| Crystal | Symmetry | System | Method | Remark | Result | measured |
|---|---|---|---|---|---|---|
| GdLaO<sub>3</sub> | P6<sub>3</sub>/mmc, #194 | - | HSE06 | - | largest on-site spin moment 6.845 μ_B | - |
| Nb<sub>3</sub>Si<sub>2</sub> | P4/mbm, #127 | -1.6% biaxial strain in the (100) plane | WC | - | calculated bandgap 0.00 eV | - |
| CaTcF<sub>6</sub> | R-3, #148 | - | r2SCAN | doubtful: the average over energy may be far from the value at the Fermi level itself, and can even change the other way | mean density of states in a window of roughly ±0.2 eV centred on E<sub>F</sub> 1.922 states/eV per atom | - |
| Ti<sub>2</sub>GeN | R-3m, #166 | - | PET-MAD-S 1.6 (machine-learned potential) | - | V/N 12.9 Å^3/atom | - |
| anhydrous copper nitroprusside (FeCuC<sub>5</sub>N<sub>6</sub>O) | - | +1.6% biaxial strain in the (110) plane, other dimensions held | PBEsol | - | calculated bandgap 0.92 eV | - |
| MgGeO<sub>3</sub> | R3, #146 | -1.2% biaxial strain in the (0001) plane | HSE06 | - | lattice strain Δd/d<sub>0</sub> of the (0001) planes 0.722 % | - |
| FePd<sub>5</sub> | R32, #155 | - | EAM (force field) | - | lowest q = 0 optical phonon frequency ν<sub>opt</sub> (minus sign if imaginary) 86.19 cm⁻¹ | - |
| CO2-III | Cmce | +1.2% uniaxial strain along [100] | HSE06+BSE | - | E<sub>b</sub> (lowest direct exciton) 4.890 eV; refractive index n at 589 nm with electron-hole interaction 1.501 | unstrained CO2 (cubic): refractive index = 1.4 (at 589 nm, solid CO2) |
| Fe<sub>2</sub>Ni | P-3m1, #164 | - | HSE12 | - | magnetic moment 2.59 μB per atom | - |
| Ba<sub>2</sub>Tl<sub>2</sub>O<sub>5</sub> | Ima2, #46 | - | r2SCANh | - | calculated bandgap 0.00 eV | - |
| W<sub>2</sub>NbGe<sub>2</sub> | P4/mbm, #127 | on the lattice of Hf2NbGe2 | r2SCAN | - | mean density of states in a window of roughly ±0.2 eV centred on E<sub>F</sub> 0.815 states/eV per atom | - |
| InAl<sub>2</sub>P<sub>2</sub>As | Imm2, #44 | - | r2SCAN+SOC | - | V/N 22.9 Å^3/atom | - |
| MgHfNi4 | F-43m | - | PBEsol | - | V/N 12.8 Å^3/atom | - |
| IrN | F-43m | - | rMS-RPBEl | - | reflectance (589 nm) 68.82 %; 589 nm refractive index 2.708; extinction coefficient κ (λ = 589 nm) 4.581; 193 nm refractive index 1.085; extinction coefficient κ (λ = 193 nm) 1.292 | - |
| CaCu<sub>2</sub>O<sub>3</sub> | Pmmn, #59 | +3% uniaxial strain along [100] | HSE06 | - | V/N 12.5 Å^3/atom | - |
| ScCoTiSi<sub>2</sub> | C2/m, #12 | +3% biaxial strain in the (100) plane | r2SCAN | - | maximum first-shell bond length around cobalt 2.352 Å; lattice strain Δd/d<sub>0</sub> of the (100) planes -1.919 % | - |
| MoPd<sub>7</sub> | I4/mmm, #139 | -2.25% biaxial strain in the (100) plane | HSE06 | - | mean density of states in a window of roughly ±0.2 eV centred on E<sub>F</sub> 0.643 states/eV per atom; energy difference ΔE with respect to the unstrained lattice 11.60 meV/atom; ⟨σ<sub>∥</sub>⟩ (tension positive) -5.832 GPa | - |
| SrAg3 | Pmmn | - | PBEsol | - | aggregate shear-wave velocity V<sub>S</sub> 1.550 km/s; Θ<sub>D</sub> (elastic) 180.6 K | - |
| Ga<sub>2</sub>As<sub>2</sub>Se<sub>3</sub>Te<sub>3</sub> | P2/m, #10 | -1% uniaxial strain along [010] | PBEsol | - | calculated bandgap 0.00 eV | - |
| Al<sub>5</sub>PAs<sub>3</sub>Sb | Imm2, #44 | Imm2 order with 40% unlike pairs | HSE06 | - | relative energy taking the Imm2 atomic ordering with 20% unlike-species pairs as zero -1.177 meV/atom | - |
| FrK<sub>2</sub>Cu<sub>3</sub>Sb<sub>2</sub> | R-3m, #166 | - | PET-MAD-S 1.6 (machine-learned potential) | - | V/N 30.8 Å^3/atom | - |
| CrNi<sub>3</sub>Se<sub>2</sub>S<sub>2</sub> | Cmm2, #35 | - | LDA | - | mean density of states in a window of roughly ±0.2 eV centred on E<sub>F</sub> 1.020 states/eV per atom | - |
| NbFeIr2 | P4/mmm | - | LDA | - | mean density of states in a window of roughly ±0.2 eV centred on E<sub>F</sub> 0.794 states/eV per atom; average Fermi velocity 4.049 10⁵ m/s; degree of spin polarisation around E<sub>F</sub> -29.10 %; largest on-site spin moment 0.685 μ_B | - |
| ordered InP<sub>0.2</sub>As<sub>0.8</sub> | Imm2, #44 | +1.5% biaxial strain in the (100) plane | PET-OMat-S (machine-learned potential) | - | V/N 29.6 Å^3/atom | - |